HfZr3Ti3In (P3m1) (2 + 2 superlattice) was studied in PET-OMat-S (machine-learned potential), where its Hill shear modulus equals 32.33 GPa, its polycrystalline Young's modulus (Hill) equals 86.78 GPa, its Poisson's ratio (Voigt–Reuss–Hill average) equals 0.342, its longitudinal acoustic velocity (polycrystalline average) equals 4.360 km s⁻¹, its polycrystalline shear wave velocity equals 2.136 km s⁻¹ and its Debye temperature from elastic constants equals 259.6 K.

Within BEEF-vdW, SSe3SnZr (Cm, #8) is found to have an electronic DOS in a window of about ±0.4 eV centered on the Fermi energy of 0.252 states/eV per atom.

Within PET-OMAD-S (machine-learned potential), InNb2PdV2 (Cmm2, #35) (2/2 superlattice) is found to have a bulk modulus B of 158 GPa.

Ba2NbO6Zr (P4/mmm, #123) (1/1 superlattice) was studied in r²SCAN, where its volume equals 14.3 A^3/atom.

P2Ru3 (P-3m1, #164) was studied in PET-OMAD-S (machine-learned potential), where its volume equals 13.5 A^3/atom.

NaRhSe2 (R-3m, #166) was studied in PET-OMat-S (machine-learned potential), where its bulk modulus B equals 53 GPa.

WGe2 (I4/mmm) was studied in GGA-PBEsol, where its electronic DOS in a window of about ±0.4 eV centered on the Fermi energy equals 0.276 states/eV per atom.

BrClI2Ti (Cmmm, #65) (1/1 superlattice) was studied in rev-vdW-DF2, where its volume equals 30.9 A^3/atom.

Within BEEF-vdW, NiRuAl3 (Cmmm) (1 + 1 superlattice) is found to have a heat of formation of -0.58 eV per atom.

GeO4Zr (I4_1/amd, #141) was studied in GW (G0W0@r²SCAN), where its calculated energy gap equals 6.75 eV.

MnP-type GeNi was studied in GGA-PBEsol, where its R(589 nm) equals 57.19 %, its refractive index n (λ = 589 nm) equals 3.116, its k at 589 nm equals 3.489, its refractive index n (λ = 193 nm) equals 1.146 and its k at 193 nm equals 2.468.

CdMgTe2 (Pmmn, #59) (4/4 superlattice) was studied in r²SCAN, where its calculated energy gap equals 0.00 eV.